Q: What does DFT (r2SCAN) give for Rb3Cr(O2)4 in I-42m?
A: The site moments (Cr) is 1.05 μB.

Q: What does DFT (r2SCAN) give for Ti4NbCo in P4/mmm?
A: The site moments (Co) is 1.20 μB.

Q: What does DFT (r2SCAN) give for Cs3LiCd2F9 in P-3m1?
A: The site moments (Cd) is 0.10 μB.

Q: What does r2SCAN+U give for Rb2InNpCl6 in P21/c?
A: The site moments (Np) is 3.70 μB.